Calculated properties

DFT-r2SCAN gives an isolated sheet of MoTe2 (molybdenum ditelluride) (uniaxial strain of +1.5% in the sheet plane, transverse to the shortest primitive vector) a calculated minimum direct band gap of 1.077 eV. DFT-PBE gives W5Ti2 (space group Fmmm) (uniaxially strained by -1% along [100]) a calculated band gap of 0.00 eV. DFT-PBE predicts that LaSc2FeO6 (space group R3) (remark: doubtful) has an average electron effective mass of 5.44 m0. DFT-PBEsol gives SnSi4Ge5 (space group I-4) (uniaxially strained by +2% along [100]) an average electron effective mass of 0.27 m0. DFT (LDA) gives GeSb2Se4 (space group I-4m2) a cell parameter a of 5.607 Å, a lattice parameter c of 11.05 Å, a calculated density of 6.042 g/cm3, a nearest-neighbor distance averaged over all atoms of 2.767 Å, a minimum distance from Se to its nearest neighbors of 2.718 Å and a longest Se bond length in the first coordination shell of 2.822 Å. DFT-PBEsol predicts that NbTaMgO6 (space group P42nm) has a volume per atom of 11.4 Å³ per atom. HSE06@PBE predicts that Ga2In2S3Se (space group P3m1) (+1.5% (0001) biaxial strain) has a calculated band gap of 1.29 eV. CHGNet 0.3.0 (machine-learned potential) predicts that MoVN2 (space group P-3m1) (+3% (0001) biaxial strain) has a ΔE vs. the undeformed cell of 13.64 meV/atom and an average in-plane normal stress (+ tensile, − compressive) of 8.158 GPa. DFT (LDA) gives alpha′-FeCo a net magnetization of 2.18 μB/atom. As measured, it has a saturation moment per atom of 2.4 μB (nearly complete atomic order). PET-OMat-S (machine-learned potential) predicts that SiGe (space group P63/mmc) (uniaxially strained by +1.2% along [11-20]) has a lowest zone-center optical phonon frequency (negative if imaginary) of 64.36 cm-1. HSE06@PBE predicts that Na2ClI (space group R-3m) has a calculated minimum direct band gap of 4.213 eV. DFT-PBEsol gives AgK5S3 (space group P-62m) (-1.5% (0001) biaxial strain) a cell parameter a of 8.335 Å, a lattice parameter c of 4.650 Å, a calculated density of 2.371 g/cm3, a nearest-neighbor distance averaged over all atoms of 2.834 Å, a minimum distance from K to its nearest neighbors of 2.951 Å and a longest K bond length in the first coordination shell of 3.323 Å.